First-principles data

We ran GGA-PBE on Fe incorporated on the Ti sublattice (Fe$_{\mathrm{Ti}}$) in cubic strontium titanate [No. 221] (1-in-8 replacement) and found that its net magnetic moment of the simulation cell (spin only) is 3.926 Bohr magnetons and its highest spin moment of any atom is 3.244 Bohr magnetons.